First-principles data

Calculations on δ-WN (P-6m2) with HSE03 yield a computed energy band gap of 0.0 eV.